First-principles data

[r2SCAN] hexagonal gallium(III) nitride (space group P63mc), Al_Ga at a c-type screw threading dislocation, Burgers vector b = [0001], ξ ∥ [0001], most stable core structure found, defect spacing of 10.4 Å along the dislocation line: nearest-neighbor distance of Al at the dislocation core, charge state 0 = 1.86 angstrom, Loewdin partial charge of the aluminum atom at the dislocation core, for overall defect charge 0 = 1.10 e, lowest-energy site to core center distance (q = 0) = 4.0 angstrom, percentage excess in Voronoi volume, in the pristine core, at its preferred site in charge state 0 = -3.5 %
[PBEsol] cubic molybdenum (space group Im-3m), substitutional Al (Mo site) at the 1/2⟨111⟩ dislocation of edge character, Burgers vector b = 1/2⟨111⟩, ξ = ⟨112⟩, glide on (110), linear defect density of 1 per 7.7 Å: distance between Al and its closest neighboring atom at the core = 2.49 angstrom, Loewdin partial charge of the aluminum atom at the dislocation core = -0.62 e, distance of the lowest-energy site from the dislocation core centre = 0.7 angstrom, excess Voronoi cell volume at its preferred segregation site in the solute-free core = -3.3 %
[r2SCAN] additional Al atom in organosilicate glass (SiCOH) with a 25% fraction of CH2 bridging groups, for q = 0, averaged over cells with only the lowest-energy site of each counted (remark: this method missed its lab check; the glass is a bond-switching model): NN distance around Al = 1.61 angstrom
[r2SCAN] Si (space group Fd-3m), interstitial Al at the 30° Shockley partial, Burgers vector 1/6⟨112⟩, line along ⟨110⟩, glide plane (111), core structure: glide set, with its core atoms paired along the line, one defect per 15.4 Å of line: nearest-neighbor distance of Al at the dislocation core, charge state +1 = 2.64 angstrom, Loewdin partial charge of the aluminum atom at the dislocation core, for overall defect charge +1 = 0.26 e, lowest-energy site to core center distance (q = +1) = 0.6 angstrom, percentage excess in Voronoi volume, in the pristine core, at its preferred site in charge state +1 = 4.4 %